monoclinic VAu (P2_1/m, #11) by r2SCAN meta-GGA -> density of states within about 0.2 eV of the Fermi energy 0.880 states/eV per atom, mean Fermi velocity ⟨v_F⟩ 3.380 10⁵ m/s
rhombohedral Hf5Ga2C3 (R-3m, #166) by DFT (PBEsol) (remark: without LO-TO splitting) -> ω_max(Γ) 627 cm-1